{"formula": "Hf2InC (hafnium indium carbide)", "sg": "R3m, No. 160", "case": "Ti_Hf (site 1 of 2), 1 in every 14 substituted", "xc": "MACE-MPA-0 (machine-learned potential)", "ΔE_sub [eV]": 0.2}
{"formula": "Ga3B2P5", "sg": "R3m", "xc": "r²SCAN", "a [Å]": 3.602, "unit cell dimension c [Å]": 44.68}